First-principles data

Task: estimate the PBEsol result for rhombohedral Ag6TeSe6 (R-3m) (remark: without LO-TO splitting).
Answer: top zone-centre optical mode 208 cm-1